First-principles data

DFT-r2SCAN gives w-InN a calculated gap between the highest occupied and lowest unoccupied levels of 0.064 eV.
WC predicts that Ru4Ge3Si (R3) has a calculated gap between the highest occupied and lowest unoccupied levels of 0.128 eV.
SCAN predicts that α-Mg3Bi2 (P-3m1) has a calculated gap between the highest occupied and lowest unoccupied levels of 0.000 eV.
GFN1-xTB (tight binding) gives a Ge_As center (site 1 of 2) in BAs (P-6m2, No. 187) (5.56% Ge) (remark: doubtful: it relaxed to a cell whose proportions differ from the given one's by over 8%) a calculated gap between the highest occupied and lowest unoccupied levels of 0.000 eV.
DFT-PBEsol predicts that a freestanding sheet of NiPS3 (remark: doubtful) has a calculated gap between the highest occupied and lowest unoccupied levels of 0.000 eV.
r²SCAN+D3(BJ) gives a Sc_W center in WMoSe2Te2 (P3m1, No. 156) (1 in 4) a calculated gap between the highest occupied and lowest unoccupied levels of 0.000 eV.
DFT-PBEsol gives a P_Te center in cinnabar CdTe (P3_121, No. 152) (1 in 12) a calculated gap between the highest occupied and lowest unoccupied levels of 0.000 eV.
BLYP predicts that K2PtCl4 (P4/mmm, No. 123) has a calculated gap between the highest occupied and lowest unoccupied levels of 1.555 eV.
PBE0 gives vanadium on the Zr site (site 2 of 2) in HfZr3O8 (Pmm2, No. 25) (1 in 6) a calculated gap between the highest occupied and lowest unoccupied levels of 3.639 eV, a total spin magnetic moment of the cell of 1 Bohr magnetons and a largest atomic spin magnetic moment of 0.770 Bohr magnetons.
DFT (LDA) predicts that a freestanding sheet of C (under +1.5% of biaxial strain in its plane) has a calculated gap between the highest occupied and lowest unoccupied levels of 0.000 eV.
PBE0 predicts that a N_O center (site 3 of 5) in Sc2GeSiO7 (Cm, No. 8) (14.3% N) has a calculated gap between the highest occupied and lowest unoccupied levels of 3.352 eV, a total spin magnetic moment of the cell of 1 Bohr magnetons and a largest atomic spin magnetic moment of 0.582 Bohr magnetons.
DFT-r2SCAN gives Ge substituting for N (next to 1 Ga and 3 In) in InGaAlN3 (P3m1) (1 in 18) a calculated gap between the highest occupied and lowest unoccupied levels of 0.000 eV.
DFT-PBE gives In substituting for Zn (site 1 of 3) in CdZn5O6 (Pmm2) (1 in 10) a calculated gap between the highest occupied and lowest unoccupied levels of 0.000 eV.
PBEsol+D3(BJ) gives Al2NP (P3m1, No. 156) (under +1% of biaxial strain in the (0001) plane (on the ordered crystal's own axes)) a calculated gap between the highest occupied and lowest unoccupied levels of 0.000 eV.
DFT-PBE predicts that a N_O center (site 2 of 3) in TiSi3O8 (Immm, No. 71) (1 in 24) has a calculated gap between the highest occupied and lowest unoccupied levels of 0.966 eV.
rSCAN predicts that Zr substituting for Nb in TaNbAs2 (Imm2) (20% Zr) has a calculated gap between the highest occupied and lowest unoccupied levels of 0.000 eV.
DFT-PBE predicts that Al substituting for Si in SrSi2 (P4132) (1 in 16) has a calculated gap between the highest occupied and lowest unoccupied levels of 0.000 eV.
PBE+D3 predicts that a C_N center (next to 1 Ga and 3 In) in InGa3Al2N6 (P3m1, No. 156) (16.7% C) has a calculated gap between the highest occupied and lowest unoccupied levels of 0.000 eV.
DFT-PBE predicts that a S_Te^{×} center (site 4 of 6) in Mo4SSeTe6 (P3m1, No. 156) (36-atom cell) has a calculated gap between the highest occupied and lowest unoccupied levels of 0.000 eV.
revPBE+D3(BJ) gives a neutral Cd vacancy in CdHg2SeTe2 (P3m1) (24-atom cell) a calculated gap between the highest occupied and lowest unoccupied levels of 0.000 eV.
HSE06@PBE gives a V_Te^{×} center (next to 1 Te and 2 Zr) in a sheet of ZrTe5 (36-atom cell) (remark: doubtful: the k-points may have missed a band edge, or a crossing of bands) a calculated gap between the highest occupied and lowest unoccupied levels of 0.159 eV.
DFT-PBEsol predicts that a Bi_S center (site 3 of 5) in HgZn4S5 (Cm, No. 8) (1 in 15) has a calculated gap between the highest occupied and lowest unoccupied levels of 0.000 eV.
optB86b-vdW gives a V_Mo^{×} center (next to 6 Se) in MoSSe (P-6m2, No. 187) (24-atom cell) a calculated gap between the highest occupied and lowest unoccupied levels of 0.000 eV.
DFT-PBE predicts that Sn2SeTe (R-3m, No. 166) has a calculated gap between the highest occupied and lowest unoccupied levels of 0.041 eV.
DFT-PBEsol predicts that a V_Ge^{×} center (6-fold site) in γ-Ge3N4 (28-atom cell) has a calculated gap between the highest occupied and lowest unoccupied levels of 0.000 eV.
PBE+D3(BJ) gives a Cl_Te center (site 4 of 4) in InGa3Te4 (P3m1, No. 156) (under +2% of biaxial strain in the (0001) plane, 6.25% Cl) a calculated gap between the highest occupied and lowest unoccupied levels of 0.000 eV.
DFT-PBE gives KAg3Se2 (C2/m, No. 12) a calculated gap between the highest occupied and lowest unoccupied levels of 0.000 eV.
PBE+rVV10L gives Ga substituting for Ge (site 3 of 3) in Sn2Ge3Si3 (P3m1) (1 in 12) a calculated gap between the highest occupied and lowest unoccupied levels of 0.000 eV.
DFT-PBE gives a Te_Hf^{×} center in a sheet of HfTe2 (36-atom cell) a calculated gap between the highest occupied and lowest unoccupied levels of 0.029 eV.
DFT-PBEsol predicts that a V_As^{×} center in SC16 GaAs (32-atom cell) has a calculated gap between the highest occupied and lowest unoccupied levels of 0.000 eV.